Crystal, Symmetry, Functional, ρ [g/cm^3], Average nearest-neighbor distance ⟨dNN⟩ [Å], a [Å], Unit cell dimension c [Å], Mg-site bond length averaged over the 6 nearest neighbours [Å]
Mg5Se4Te, I4/m, HSE06 hybrid DFT, 4.370, 2.684, 8.779, 5.571, 2.781